crystal & system & functional & remark & result \\
\hline
In-doped Si3Ge (P-4m2, 0.694% of Si sites substituted, 2.5×10²⁰ cm⁻³) & ordered alloy, periodic array of neutral dopants, site beside 2 Si and 2 Ge, at the undoped r2SCAN lattice, site symmetry mm2, no spin-orbit coupling & LAK on r2SCAN geometries & not checked against measurements; another form is close in energy, and other methods may prefer it; the Fermi level is uncertain & E_VBM − EF 0.161 eV; depth of EF below the CB edge 0.991 eV \\
GaAs (space group F-43m) doped with 3.4×10²⁰ cm⁻³ Mg occupying 1.56% of the Ga sublattice & periodically repeated neutral dopants, lattice constants fixed at the undoped r2SCAN values, no SOC & TASK on r2SCAN geometries & not checked against measurements & Fermi level position below the VBM in a rigid-band model of the undoped host with the same number of holes 0.151 eV; rigid-band density of states at the Fermi level of the undoped host at the same hole concentration 3.5e+21 per eV per cm³ \\
2H-WS2 (P63/mmc) with As on 1.56% of the S sites (5.7×10²⁰ cm⁻³) & bulk layered crystal, periodic array of neutral dopants, at the undoped r2SCAN+rVV10 lattice, no spin-orbit coupling & r2SCAN on r2SCAN+rVV10 geometries & not checked against measurements & Fermi level position below the VBM in a rigid-band model of the undoped host with the same number of holes 0.357 eV; rigid-band density of states at the Fermi level of the undoped host at the same hole concentration 2.6e+21 per eV per cm³ \\
SiGe (F-43m) with a substitutional indium concentration of 1.5×10²¹ cm⁻³ (6.25% of the silicon sublattice) & ordered-alloy model without spin-orbit coupling, periodic arrangement of neutral dopant atoms, undoped bulk r2SCAN cell dimensions & DFT (r2SCAN) & not checked against measurements & Fermi level position below the VBM in a rigid-band model of the undoped host with the same number of holes 0.451 eV; rigid-band density of states at the Fermi level of the undoped host at the same hole concentration 5.5e+21 per eV per cm³ \\
2H-WSe2:Ta (P63/mmc, [Ta] = 3.2×10²⁰ cm⁻³, 2% of W sites) & layered bulk, neutral dopants in a periodic supercell, undoped r2SCAN+rVV10 lattice parameters, without SOC & LAK on r2SCAN+rVV10 geometries & not checked against measurements; the sampled k-points may miss some valleys & E_VBM − EF of the pure host at equal hole concentration with a homogeneous compensating background charge 0.207 eV \\
2H-WSe2:P (P63/mmc, [P] = 5.0×10²⁰ cm⁻³, 1.56% of Se sites) & layered bulk, neutral dopants in a periodic supercell, undoped r2SCAN+rVV10 lattice parameters, without SOC & r2SCAN on r2SCAN+rVV10 geometries & not checked against measurements; the sampled k-points may miss some valleys & E_VBM − EF 0.232 eV; depth of EF below the CB edge 1.309 eV \\
2H-MoSe2:Nb (P63/mmc, [Nb] = 6.7×10²⁰ cm⁻³, 4.17% of Mo sites) & layered bulk, neutral dopants in a periodic supercell, undoped r2SCAN+rVV10 lattice parameters, without SOC & TASK on r2SCAN+rVV10 geometries & not checked against measurements; the sampled k-points may miss some valleys & E_VBM − EF of the pure host at equal hole concentration with a homogeneous compensating background charge 0.304 eV \\
SiGe (space group F-43m) doped with 7.3×10²⁰ cm⁻³ B occupying 3.12% of the Si sublattice & ordered-alloy model without spin-orbit coupling, periodic arrangement of neutral dopant atoms, undoped bulk r2SCAN cell dimensions & DFT (r2SCAN) & not checked against measurements & E_VBM − EF of the pure host at equal hole concentration with a homogeneous compensating background charge 0.295 eV \\
2H-WSe2:V (P63/mmc, [V] = 5.0×10²⁰ cm⁻³, 3.12% of W sites) & layered bulk, neutral dopants in a periodic supercell, undoped r2SCAN+rVV10 lattice parameters, without SOC & TASK on r2SCAN+rVV10 geometries & not checked against measurements; the sampled k-points may miss some valleys & E_VBM − EF of the pure host at equal hole concentration with a homogeneous compensating background charge 0.265 eV \\
B-doped 3C-SiC (F-43m) with 6.25% of the Si sites substituted (3.0×10²¹ cm⁻³) & periodically repeated neutral dopants, lattice constants fixed at the undoped r2SCAN values, no SOC & TASK on r2SCAN geometries & not checked against measurements & E_VBM − EF of the pure host at equal hole concentration with a homogeneous compensating background charge 0.273 eV \\
InAs (F-43m) with Mg on 6.25% of the In sites (1.1×10²¹ cm⁻³) & periodic array of neutral dopants, at the undoped r2SCAN+rVV10 lattice, no spin-orbit coupling & HSE06 on r2SCAN geometries & not checked against measurements & E_VBM − EF of the pure host at equal hole concentration with a homogeneous compensating background charge 0.299 eV \\
GaAs (space group F-43m) doped with 6.9×10²⁰ cm⁻³ Mg occupying 3.12% of the Ga sublattice & periodically repeated neutral dopants, lattice constants fixed at the undoped r2SCAN values, no SOC & TASK on r2SCAN geometries & not checked against measurements & E_VBM − EF of the pure host at equal hole concentration with a homogeneous compensating background charge 0.235 eV \\
Si3Ge (P-4m2) with Al on 0.694% of the Si sites (2.5×10²⁰ cm⁻³) & ordered alloy, periodic array of neutral dopants, site beside 2 Si and 2 Ge, at the undoped r2SCAN lattice, site symmetry mm2, no spin-orbit coupling & LAK on r2SCAN geometries & not checked against measurements; another form is close in energy, and other methods may prefer it & E_VBM − EF 0.150 eV; depth of EF below the CB edge 1.035 eV \\
In-doped 3C-SiC (F-43m) with 6.25% of the Si sites substituted (3.0×10²¹ cm⁻³) & periodically repeated neutral dopants, lattice constants fixed at the undoped r2SCAN values, no SOC & DFT (r2SCAN) & not checked against measurements & E_VBM − EF of the pure host at equal hole concentration with a homogeneous compensating background charge 0.261 eV \\
2H-WSe2:Ta (P63/mmc, [Ta] = 6.7×10²⁰ cm⁻³, 4.17% of W sites) & layered bulk, neutral dopants in a periodic supercell, undoped r2SCAN+rVV10 lattice parameters, without SOC & r2SCAN on r2SCAN+rVV10 geometries & not checked against measurements; the sampled k-points may miss some valleys & E_VBM − EF of the pure host at equal hole concentration with a homogeneous compensating background charge 0.293 eV \\
c-Ge (Fd-3m) at a substitutional Ga doping level of 6.8×10²⁰ cm⁻³ (atomic fraction 1.56%) & neutral dopants in a periodic supercell, undoped r2SCAN lattice parameters, without SOC, CBM taken at L & LAK on r2SCAN geometries & not checked against measurements & E_VBM − EF 0.316 eV; depth of EF below the CB edge 1.036 eV \\